First-principles data

LiF in Fm-3m, (001) surface, 9.8 Å film | MS2 (remark: doubtful: it includes the strain energy of another functional's geometry) | surface energy σ 0.3 J m⁻²; vs lab value: LiF (Fm-3m): surface energy 0.34 J/m² (single crystal)
B33 NiZr (001), 12.2 Å thick layer | r2SCAN (remark: doubtful: it includes the strain energy of another functional's geometry) | surface energy σ 2.0 J m⁻²
beta-Si3N4 in P63/m, (0001) surface, 7.3 Å film | PBE (remark: doubtful: it includes the strain energy of another functional's geometry) | surface energy σ 2.7 J m⁻²; vs lab value: Si3N4 (phase not stated): mean surface energy 1.8 J/m² (clean powder surface)
WC-type NbN (11$\bar{2}$0) in P$\bar{6}$m2, 7.3 Å thick layer | r2SCAN+SOC (remark: doubtful: it includes the strain energy of another functional's geometry) | surface energy σ 3.2 J m⁻²
Ni$_{2}$GeSi (110) in Pmm2, 9.1 Å thick layer | PW91 (remark: doubtful: it includes the strain energy of another functional's geometry) | surface energy σ 0.7 J m⁻²
MoGeSi (001) in Cmcm, 4.6 Å thick layer | PBE | surface energy σ 1.8 J m⁻²
NiPtGeSi (110) in P4mm, 9.4 Å thick layer | PBEsol | surface energy σ 0.8 J m⁻²
Pt$_{3}$Mg$_{2}$O$_{8}$ (0001) in R$\bar{3}$m, 4.8 Å thick layer | PBEsol | surface energy σ 0.8 J m⁻²